Calculated properties

Formula & Space group & Case & Method & Remark & Result \\
\hline
otherwise clean Si(001)-2×1, with one As atom as the first atom's partner in its dimer & - & reaction H* + H* → H2(g) (recombinative desorption) at neighbouring atoms of two dimers in one row (Si-H and Si-H), 2.36 nm² cell & r2SCAN+rVV10 & not checked against measurements; a bare dimer is flat rather than buckled in some state; includes a rearrangement after desorption & desorption energy of the gaseous product -0.05 eV \\
the gas-phase protolysis WCl6 + HCOOH → W(HCOO)Cl5 + HCl & - & - & ωB97X-D3(BJ) & - & length of the reacting W–Cl bond in the first reactant 2.27 Å; Mayer bond index for the W-Cl bond that reacts in the first reactant 1.17; Hirshfeld charge of W in the first reactant 0.57 e; reacting H-O bond distance in reactant 2 0.97 Å; Mayer bond order of the reacting H-O bond in the second reactant 0.95 \\
the aqueous equilibrium [Pt(H2O)4]²⁺ + CH2N5⁻ ⇌ [Pt(CH3N5)(OH)(H2O)2]⁺ + H2O & - & ligand, in any protonation state: 5-aminotetrazolate & DLPNO-CCSD(T)/CBS//B3LYP-D4 plus ωB97M-V/SMD solvation with no outer waters & the same calculation in ωB97M-V/SMD missed its lab check; the method's mean absolute error on like measurements is 9.5 log units & log₁₀ K$_{bind}$ (25 °C) 21.8 \\
tungsten (110) surface with an ordered (2×1) oxygen adlayer in three-fold hollows at half-monolayer coverage & - & reaction aniline → NHPh* + H* (by N-H scission, with the H going to the surface's O), 1.13 nm² cell, gas at 10 Pa & transition-state theory on optB88-vdW//r2SCAN+rVV10 & r2SCAN+rVV10 missed its lab check on sticking probabilities; with estimated vibrations & common logarithm of the forward reaction rate coefficient (per second, from the adsorbed state) at 250 °C 5.2 \\
α-Al$_2$O$_3$ (surface orientation (0001), no adsorbates) & - & ordered monolayer of the phosphonic acid C4H11O3P (R-PO(OH)2 → RPO3H* + H*, R = butyl, H* on a surface anion), 3.41 molecules per nm², 2 per cell & rev-vdW-DF2 & this kind of calculation missed its lab check; protons moved, so the layer isn't quite the equation's product; includes a rearrangement of the surface & monolayer height, measured from the uncoated surface's highest atom to the molecules' highest atom with H omitted 7.0 Å \\
monoclinic HfO$_2$ & P2$_1$/c, #14 & Na on the Hf site (NaHf), net spin 1 μB at charge -2 and 0 μB at charge -3 & HSE06 & one charge is never the lowest (negative U) & mass-weighted lattice relaxation ΔQ between the -2 and -3 charge states 3.54 amu^½ Å; largest shift in atomic position between the relaxed -2 and -3 charge states 0.26 Å \\
NH$_3$* on Co/Si-terminated CoSi$_2$(110) & - & 1.21 nm² cell & r2SCAN+rVV10//rev-vdW-DF2 & not checked against measurements; at best metastable in rev-vdW-DF2; a forced packing, past saturation; the program warned about an electronic state & mean adsorption energy (per adsorbate, negative for favorable adsorption) at a surface density of 7.4 nm⁻² -0.27 eV \\
the reaction Mo(N(CH3)2)3* → Mo(N(CH3)2)2* + N(CH3)2* on Si-terminated tetragonal MoSi2(112) & - & - & harmonic transition-state theory on RPBE//rev-vdW-DF2 & the surface itself rearranges; the barrier may be too low, as DFT didn't follow the whole path & log10 of the forward rate constant in s⁻¹ at 200 °C 7.7; log10 of the forward rate constant in s⁻¹ at 300 °C 8.7; log10 of the forward rate constant in s⁻¹ at 400 °C 9.4; log10(k$_{rev}$/s⁻¹) at 300 °C, per site at unit coverages -6.1 \\
HfRuGe & P-62m, #189 & r2SCAN structure & r2SCAN + SOC & - & average Fermi velocity 5.38 ×10⁵ m/s \\
a-InGaZnO$_4$ & - & O atom (bonded to 4 In; 2.46 Å from the defect) at an O vacancy (charge 0; the missing O was bonded to 3 In and 1 Zn; nearest metals In at 1.3 Å, In at 2.1 Å, Zn at 2.2 Å, In at 2.9 Å and Ga at 3.0 Å) & r2SCAN & such values missed their lab check; a learned potential made the glass & electric quadrupole coupling constant C_Q of the O-17 nucleus -2.02 MHz; EFG asymmetry parameter η 0.65 \\
a-InZnO (In:Zn = 5:1) & - & In atom (bonded to 6 O at 2.04 to 2.42 Å), defect-free, quenched sample 1 & LAK on r2SCAN geometries & such values missed their lab check, which had only other elements; a learned potential made the glass & ¹¹⁵In nuclear quadrupole coupling constant (C_Q) 251 MHz \\
zinc-blende GaP & F-43m & vacancy of P, charge +2, spin 1/2, about C3v symmetry, nucleus: Ga with 4 P at 2.35 to 2.40 Å, 3.66 Å from the atom with the most spin, mean of 6 alike & r2SCAN on HSE06 geometries & this charge is never the stable one & Voronoi spin population of the atom 0.006 electrons \\
RuAl & Pm-3m, #221 & isolated [100] wire in vacuum, 0.82 nm in diameter,, 12 atoms per repeat, as Al6Ru6, 300 K, current along the wire & PBEsol on rescaled r2SCAN geometries & not checked against measurements; functionals differ widely on its moments & ballistic Landauer conductance 8.15 G₀; area-normalized ballistic conductance 1.19 ×10¹⁵ S/m²; area-normalized ballistic conductance relative to bulk 0.928; σ/σ$_{bulk}$ (same constant τ) 0.738; percentage of ballistic conductance carried by majority-spin electrons 52 % \\
gas-phase reaction AlH2(hfac) → Al(hfac) + H2 & - & hfac: hexafluoroacetylacetonate & ωB97M(2)//ωB97M-V & the same calculation in ωB97M-V missed its lab check on main-group barriers; the program warned about an electronic state & single-step activation enthalpy at 298 K 332.7 kJ/mol \\
quartz (SiO$_2$) & P3$_2$21, #154 & N–Mg complex (NO–MgSi), charge -1, spin 1, about C1 symmetry, nucleus: O with 2 Si at 1.60 to 1.62 Å, 2.69 Å from the atom with the most spin & r2SCAN on HSE06 geometries & - & ¹⁷O quadrupolar coupling constant C$_Q$ -4.90 MHz; Voronoi spin population of the atom 0.038 electrons \\
monoclinic ZrO$_2$ & P2$_1$/c, #14 & Si on the Zr site (SiZr), charge +1, spin 1/2, about C1 symmetry, nucleus: Zr with 7 O at 2.04 to 2.30 Å, 3.51 Å from the atom with the most spin & r2SCAN on HSE06 geometries & - & quadrupole interaction constant eQV_zz/h for zirconium-91 -25.3 MHz; Voronoi spin population of the atom -0.001 electrons \\